Computed values

LDA predicts that HfVN$_{2}$ in P$\bar{6}$m2, no. 187 (+2.4% equibiaxial strain in (0001), other strain components zero) has a computed band-gap energy of 0.00 eV. GLLB-SC predicts that orthorhombic tridymite (SiO$_{2}$) in C222$_{1}$, no. 20 (under uniaxial strain of +1.2% in the [100] direction) has a computed band-gap energy of 9.87 eV. In the lab, unstrained SiO2 (phase not stated) shows a band gap of 9.0 eV (indirect). LDA predicts that BaHfP2 in R-3m (at 1.5 GPa) has a computed band-gap energy of 0.00 eV. LDA predicts that CoFePt$_{2}$Ni$_{4}$ in Pmmm, no. 47 (-0.8% equibiaxial strain in (001)) has a computed band-gap energy of 0.00 eV.